Calculated properties

At the EAM (force field) level, Fe3CoPtNi (space group P3m1) (-1.5% biaxial strain in the (0001) plane) shows an energy relative to the unstrained cell of 6.957 meV/atom and a mean in-plane stress, positive in tension of -6.603 GPa.